First-principles data

compound  symmetry  case  method  remark  result
Mg₂NiF₆  P4₂/mnm  T = 300 K  r2SCAN+U  -  cubic forces at classical thermal displacements percent of harmonic 20; four phonon percent of heat carrying phonons scattering 7; tunnelling percent of conductivity 5
Ti₂ZnC  P6₃/mmc  -  r²SCAN  without LO-TO splitting  highest zone-center phonon 639 cm⁻¹